First-principles data

| formula | space group | system | theory | defect formation enthalpy ΔH_f [eV] | expt. |
|---|---|---|---|---|---|
| Mo6PtAl | Pm-3 | neutral Al-on-Pt antisite, 32-atom cell, from the pure elements | SevenNet-0 (machine-learned potential) | 0.05 | - |
| trigonal Ge2Si | P3m1, no. 156 | neutral vacancy on the silicon sublattice (V(Si)) (site 1 of 2), 24-atom cell, Ge-rich | MACE-MPA-0 (machine-learned potential) | 1.95 | - |
| fcc Ti | - | neutral vacancy (V(Ti)), 27-atom cell, from the pure elements | PBE | 1.95 | Ti (P63/mmc): vacancy formation energy = 1.27 eV |
| hexagonal LiBC | P63/mmc, no. 194 | neutral interstitial oxygen atom (O(i)), 54-atom cell, from the pure elements | MACE-MPA-0 (machine-learned potential) | -0.80 | - |